Simulation summary

Crystal & Symmetry & Method & Colour CIELAB (L*) & Colour CIELAB (a*) & Colour CIELAB (b*) & Colour CIELAB (C*) \\
\hline
Mg3Cu8In & R3m & DFT-r2SCAN & 86 & 1 & 5 & 6 \\
CaAu$_2$Bi & Amm2, #38 & DFT-r2SCAN & 86 & -4 & 7 & 9 \\